Computed values

[r2SCAN] V_O + H near the interface of a-SiO2 on a-InGaZnO4, 2.2 Å deep in a-InGaZnO4, measured from interface 1 (remark: one site in one model; a lower structure may be missing; the passivant doesn't stay bonded at the defect; includes a wider rearrangement of the stack; its depth differs with its charge; not checked against measurements): binding energy (positive if bound) relative to interstitial H 6.0 Å into the amorphous InGaZnO4 (Fermi level at the VBM of amorphous InGaZnO4) = 0.24 eV, binding energy (positive if bound) relative to interstitial H 6.0 Å into the amorphous InGaZnO4 (Fermi level at mid-gap of amorphous InGaZnO4) = 0.24 eV, binding energy (positive if bound) relative to interstitial H 6.0 Å into the amorphous InGaZnO4 (Fermi level at the CBM of amorphous InGaZnO4) = 0.24 eV